## Bi4Te5 (space group P4/mmm)
r²SCAN+rVV10 results
net spin moment: 0.00 Bohr magnetons per atom

## GdAc5O8 (space group P3m1, No. 156)
r²SCAN results
net spin moment: 0.00 Bohr magnetons per atom

## Na3AcOs2Si2O12 (space group Pn-3, No. 201)
HSE06 results
net spin moment: 0.00 Bohr magnetons per atom

## FeRu3 (space group Pm-3m, No. 221)
r²SCAN results
net spin moment: 0.00 Bohr magnetons per atom

## AlTa3N6 (space group Pna21, No. 33)
r²SCAN results
net spin moment: 0.00 Bohr magnetons per atom

## Zr3WN6 (space group Ia-3, No. 206)
r²SCANh results
net spin moment: 0.00 Bohr magnetons per atom

## Bi2PN (space group Cmc21, No. 36)
r²SCAN+rVV10 results
net spin moment: 0.00 Bohr magnetons per atom

## LiCo2Al (space group I4/mmm, No. 139)
r²SCAN results
net spin moment: 0.63 Bohr magnetons per atom

## K2NbAs2 (space group Ibam, No. 72)
r²SCAN results
remark: the magnetic order is undecided
net spin moment: 0.00 Bohr magnetons per atom

## Co8AlSi4 (space group R-3m, No. 166)
PBEsol results
net spin moment: 0.48 Bohr magnetons per atom

## Mn2VS4 (space group P-1, No. 2)
r²SCAN results
net spin moment: 0.00 Bohr magnetons per atom

## Y3MnO6 (space group P-1, No. 2)
r²SCAN+U results
net spin moment: 0.00 Bohr magnetons per atom

## Lu2TaMnC3 (space group Cm, No. 8)
r²SCAN results
net spin moment: 0.00 Bohr magnetons per atom

## Ga2GeO5 (space group Pnnm, No. 58)
r²SCAN+U results
net spin moment: 0.00 Bohr magnetons per atom

## Mn2Ir3Al2 (space group I4/mmm, No. 139)
r²SCAN results
net spin moment: 0.00 Bohr magnetons per atom

## NiCo2F8 (space group P1, No. 1)
r²SCAN+U results
net spin moment: 0.00 Bohr magnetons per atom